Computed values

Calculations on a neutral native Ta interstitial (Ta_i) in rhombohedral Y3Zr3TaN8 (No. 166) (supercell of 60 atoms) with r2SCAN meta-GGA yield a density of states within about 0.4 eV of the Fermi level of 0.202 states/eV per atom.
Calculations on a sheet of monoclinic AuTlBr4 (No. 12) (number of layers: 1) with rVV10 yield a theoretical smallest direct gap of 0.867 eV.
With EAM (force field), we obtain for the monoclinic AlCu(010) surface (No. 11) (8.0 Å thin film) a surface energy of 1.26 J/m².
Calculations on the (10-10) surface of Cs2PbF6 (P-3m1) (11.1 Å film) with DFT-LDA yield an ionization potential of 7.57 eV.
With DFT-LDA, we obtain for hexagonal Zr3Ti3GeSi2 (No. 189) a density of states within about 0.4 eV of the Fermi level of 0.797 states/eV per atom.
Calculations on triclinic Hf3TiSe8 (No. 1) with HSE06 hybrid DFT yield a formation energy of -1.25 eV per atom.
With HSE06 hybrid DFT, we obtain for the rhombohedral Sc4IrNi2(0001) surface (No. 166) (21.5 Å thin film) a work function of 2.75 eV.
Calculations on a Hf dopant on an Y site (Hf_Y) (14-fold site) in hexagonal Y6PtIn2 (No. 189) (1 of 18 replaced) with DFT (PBEsol) yield a density of states within about 0.4 eV of the Fermi level of 1.315 states/eV per atom.